DFT results

ωB97M-V/SMD//B3LYP-D4 predicts that the TS2 structure on the Si–O cleavage pathway of Si(OSiH3)2F-OSiH3 (a molecular model of SiO2) reacting with H2SO4 in water (3 further explicit waters, etchant at 1 mol/L, its parts already together, associative path; at this point: H transfer) has a Wiberg bond index (WBI) for the Si-O bond to the departing group of 0.47, a net atomic charge of the silicon centre from intrinsic atomic orbitals of 1.92 e and a leaving-oxygen IAO charge of -0.89 e. r²SCAN+rVV10//rev-vdW-DF2 gives the reaction acac* → CH3CCHC(CH3)O* + O* on Al-terminated RuAl(100) (acac: acetylacetonate) (remark: not checked against measurements) a ΔrE for separately adsorbed species of 0.04 eV. ωB97M-V//ωB97X-D3(BJ) predicts that gaseous Hf(vinyl)3 (name: trivinylhafnium) (remark: not checked against measurements) has an adiabatic electron affinity (AEA) of 0.26 eV. G0W0@r²SCAN + r²SCAN relaxation energies predicts that N on O's site in MgO (Fm-3m) (remark: the host's gap may be too narrow; not converged with the cell's size; not checked against measurements) has a trap level Et − Ev (0/-1) of 3.23 eV. rev-vdW-DF2 gives the Sb_Ti defect 1.3 Å beneath the Al-terminated (110) surface of Al3Ti (antimony relaxes away from the ideal site) a height h of Sb above the top atoms of the bare surface of 0.62 Å, a shift of Sb from its lattice site of 1.87 Å, a shortest Sb–Al distance of 2.87 Å, a Bader net atomic charge Q(Sb) of -0.87 e and a Δr_max (host atoms) of 0.36 Å. HSE06 ΔSCF on r²SCAN geometries gives an In atom (neighbours O at 2.08, 2.13, 2.14, 2.17, 2.23 and 2.27 Å; nearest metal Ga at 2.98 Å; 3.66 Å from the defect) at an O vacancy (charge +2; the missing O was bonded to 2 In and 1 Ga; nearest metals In at 2.1 Å, In at 2.4 Å, Ga at 2.6 Å, Ga at 3.6 Å and In at 3.7 Å) in a-InGaO (In:Ga = 1:1) (remark: not checked against measurements; a learned potential made the glass; includes a lasting rearrangement of the glass; without the cell's charged background, about 0.2 eV higher per unit of positive charge) a ΔBE(In 3d) relative to the In mean in the defect-free film of -0.68 eV. B3LYP-D4/C-PCM with 12 explicit outer waters predicts that aqueous [MoOF5]⁻ (octahedral, singlet) has a mean Mo–F bond distance of 1.917 Å, an average molybdenum–oxo bond length of 1.672 Å, a total number of HBs donated to the outer solvating waters of 0.00 and a number of hydrogen bonds donated to the solute by outer-shell water molecules of 3. PBEsol + dilute-defect thermodynamics predicts that the point defect Cu_Al in intermetallic CuAl2 (I4/mcm, No. 140) (remark: not checked against measurements) has an E_f^eff (300 °C, stoichiometric) of 0.69 eV, an effective formation energy at 300 °C with 0.2 at.% excess Al of 1.37 eV and an effective formation energy at 300 °C with 0.2 at.% excess Cu of 0.00 eV. r²SCAN+rVV10 gives Lu- and Nb-codoped o-HfO2 (Pca2₁), Lu at 12.5% and Nb at 12.5% of the cation sublattice (σ = 0, single SQS configuration, Hf24Lu4Nb4O64) an average effective coordination number of Lu of 6.7, a mean Lu bond length of 2.222 Å, an average effective coordination number of Hf of 6.7, a mean Hf bond length of 2.131 Å, an average effective coordination number of Nb of 6.4 and a mean Nb bond length of 2.039 Å. LAK on r²SCAN geometries gives a Ga atom (bonded to 4 O; to 5 O without the defect; 3.67 Å from the defect) at interstitial H (charge -1; as a hydroxyl; nearest metals Ga at 2.4 Å, In at 2.5 Å, Zn at 2.6 Å, In at 2.6 Å and Ga at 3.5 Å) in amorphous InGaZnO4 (cooled at 3 K/ps) (remark: such values missed their lab check; a learned potential made the glass; metals trap two of the electrons, and in HSE06 such forms are almost never as stable as charge +1; includes a lasting rearrangement of the glass) a ⁷¹Ga quadrupolar coupling constant C_Q of 21.9 MHz. ωB97M-V//PBE0-D3(BJ) in PySCF predicts that the gas-phase reaction CoEt(CO)4 → CoEt(CO)3 + CO (remark: this method missed its lab check) has a bond-breaking enthalpy at 298 K of 79.4 kJ mol⁻¹. transition-state theory on r²SCAN+rVV10 predicts that tetrakis(dimethylamido)hafnium adsorbed on a full inhibitor layer of aniline (bound by aniline → C6H6N* + ½ H2; 4.3 per nm²) on bare NiAl(110) surface (0.92 nm² periodic slab, gas held at 10 Pa) (remark: not checked against measurements; with estimated vibrations) has a base-10 logarithm of the equilibrium fractional coverage of the intact adsorbate at 250 °C, without reactions of -8.7. PBEsol on r²SCAN geometries gives Ca dissolved interstitially in a-SiCN:H with 39% H (EF = Eg/2 above the VBM) (remark: not checked against measurements; the glass is a bond-switching model; no lower charge was tried) a minimum-energy charge state q of 0.00 e. LDA on r²SCAN+rVV10 geometries gives a substrate-free Hf0.5Zr0.5O2 film with a thickness of 5 cation layers, cut parallel to the (111) plane of the polar Pca21 crystal (polar axis c, Hf and Zr in alternate planes, with 1 × (3 O replaced by 2 N) on each face per 45 Å² cell) (remark: not checked against measurements; includes the effect of the field from its faces' net charge) a slab excess energy over the bulk crystal and isolated NH3 and H2O at 0 K, divided by the combined area of both faces of 3.293 J m⁻², an excess energy over the bulk monoclinic (P21/c) polymorph and free NH3 and H2O molecules at 0 K of 976.1 meV per cation and a net energy cost per swap of 3 O in the bare film for 2 N, supplied by NH3 with loss of H2O (negative if downhill) of 4.822 eV. rev-vdW-DF2 predicts that the band of the antisymmetric Si-H stretch of SiH2 bonded to C and Si (one mode per cell) at the reacting site after the step Si2H6(g) → Si2H5* + H* (at the two atoms of one dimer (bare Si and bare C)) on clean Si(001)-2×1 (2.4 nm² cell) (remark: the product may have lower forms) has a harmonic frequency ω of 2114 1/cm. r²SCAN+rVV10 predicts that an inhibitor layer of butylphosphonic acid (bound by BuPO3H2 + OH* → PC4H10O3* + H2O) on Cu2O(100) with bridging OH at an areal density of 5.6/nm², standing in for copper's native oxide (inhibitor coverage 0.7 nm⁻² (molecules), 1.43 nm² cell) has an energy of the highest occupied electronic state of the slab with respect to the vacuum level of -3.94 eV and a LUMO energy of the slab relative to the vacuum level of -2.81 eV. HSE06-D3(BJ)//r²SCAN+rVV10 gives the reaction F* + aniline → NHPh* + HF on amorphous Si3N4 surface with 4.3 F atoms and 4.3 NH groups per nm² (A = 1.16 nm² per cell) (remark: not checked against measurements; its edge-sharing tetrahedra may be unusually reactive; one patch of a glass that a learned potential made; the slab has a lower form) a reaction energy to the adsorbed products, relative to the separated reactants of 0.35 eV, a reaction energy including product desorption, relative to the separated reactants of 0.54 eV and an E_des of the gaseous product of 0.19 eV. ωB97X-D3(BJ) gives gaseous Ir(PF3)4⁻ (singlet, anion of: tetrakis(trifluorophosphine)iridium) an Ir–P interatomic distance (central atom to ligand) of 2.166 Å, a minimum bond angle θ(P–Ir–P) of 109 ° and a largest P–Ir–P bond angle of 110 °. rev-vdW-DF2 predicts that scission of chemisorbed SiH2N(CH3)2 into adsorbed N(CH3)2 and adsorbed SiH2 on CsCl-type RuSi(110) with Ru/Si termination (remark: the saddle has no imaginary mode on a rigid slab) has a r(N···Si) of the scissile bond in the transition structure of 3.37 Å, a Bader charge on the adsorbate in the transition state (net) of -0.46 e and a zero-point energy contribution to the forward activation barrier of -0.08 eV. transition-state theory on optB88-vdW//r²SCAN+rVV10 predicts that the reaction [C2H3O2]* + Mo(C6H6)2 → [C2H3O2]Mo(C6H6)* + C6H6 at a full inhibitor layer of acetic acid (bound by AcOH → C2H3O2* + ½ H2; 7.4 per nm²), less one molecule per cell, on bare tungsten(110) (1.48 nm² periodic slab, gas held at 10 Pa) (remark: not checked against measurements; a lower path may exist; from a constrained structure, not a true saddle; the top may be a constrained point on the way into the layer; the true top may be higher; with estimated vibrations) has an Ea(from adsorbed state, 250 °C) in the Arrhenius rate law of 2.83 eV and a log10 of the first-order rate constant for reaction of the adsorbed species, in s⁻¹, at 250 °C of -15.3. r²SCAN+rVV10 gives the reaction Si-N + HBr → Si-Br + H-N of one molecule with one Si-N bond in hydrogenated a-SiCN containing 39 atom % H (Si36N22C28H54 supercell) (at one 1.77 Å bond picked as typical, with the attacked Si bonded to 1 N and 3 C, and the leaving N to 3 Si at angles of 113° and 119° to the bond, with the molecule beside it, before it reacts) (remark: the glass is a bond-switching model; the molecule is no longer intact at the start) a partial charge of the attacked silicon from Bader analysis of 2.82 e, a Bader charge of the leaving nitrogen of -2.05 e, a partial charge (Bader) on the molecule's Br of -0.75 e and an atoms-in-molecules (AIM) net charge of the transferred hydrogen of 0.46 e. r²SCAN+rVV10 gives O2 adsorbed on low-cristobalite SiO2(101) with a surface Si–CH3 density of 4.9 nm⁻² (non-dissociative adsorption, θ = 0.61 nm⁻²) (remark: not checked against measurements; at best metastable, as a reacted form is lower in r2SCAN+rVV10) an electronic adsorption energy ΔE_ads, exothermic negative of -0.13 eV. DFT (r2SCAN) predicts that intermetallic ScSn2 (I4_1/amd, No. 141) (after r2SCAN structural relaxation) has a ballistic conductance per unit area across the (001) plane of 0.286 ×10¹⁵ S/m², a ballistic conductance per unit area across the (100) plane of 0.525 ×10¹⁵ S/m², a ballistic conductance per unit area across the (110) plane of 0.505 ×10¹⁵ S/m², a ballistic conductance per unit area across the (101) plane of 0.522 ×10¹⁵ S/m² and a ballistic conductance per unit area across the (111) plane of 0.504 ×10¹⁵ S/m². HISS predicts that Re on Zr's site in monoclinic ZrO2 (P21/c) (net spin 1 μB at charge -2 and 0 μB at charge -3) (remark: one charge is never the lowest (negative U); the spin is unsure; one vibration describes it poorly; such barriers missed their lab check, and real ones can be far lower) has a classical e⁻ capture barrier (CCD curve crossing, q_initial = -2) of 0.34 eV and an activation barrier for capture of an electron at charge -2, Marcus model of 0.12 eV.